Simulation summary

Hf3TiZn (Cmcm, orthorhombic) was studied in PBEsol (remark: doubtful: it relaxed to a cell whose proportions differ from the given one's by over 8%), where its energy of formation equals -0.05 eV per atom.
Within LDA, BaIn4Bi2 (P42/mnm) (remark: doubtful: it includes the strain energy of another functional's geometry) is found to have an energy of formation of -0.25 eV per atom.
Within LDA, AgCd2AlS4 (I-42m, tetragonal) (remark: doubtful: it includes the strain energy of another functional's geometry) is found to have an energy of formation of -0.76 eV per atom.
Within PBEsol, Co3Pd2 (P-6m2, hexagonal) is found to have an energy of formation of 0.09 eV per atom.
Within SevenNet-0 (machine-learned potential), BeHg3Te3S (R3m) is found to have an energy of formation of -0.23 eV per atom.
Within r2SCAN, Sr4Ir2NiPtGa8 (Cm, monoclinic) is found to have an energy of formation of -0.64 eV per atom.
Within r2SCAN, Mn2Fe4PdPtCo4 (C2/m, monoclinic) is found to have an energy of formation of -0.25 eV per atom.
Within LDA, Zr5Zn4Ga (P4/mmm) (remark: doubtful: it includes the strain energy of another functional's geometry) is found to have an energy of formation of -0.36 eV per atom.
TaNb2Mo3 (Cmmm) was studied in r2SCAN, where its energy of formation equals -0.09 eV per atom.
Au2Ag12In5 (C2/m, monoclinic) was studied in PET-OMat-S (machine-learned potential), where its energy of formation equals -0.02 eV per atom.
Within OFR2, Hf5Ru6Sn (Immm, orthorhombic) is found to have an energy of formation of -0.75 eV per atom.
VFe2Sn3 (Cmmm) was studied in GAM (remark: doubtful: it includes the strain energy of another functional's geometry), where its energy of formation equals 0.14 eV per atom.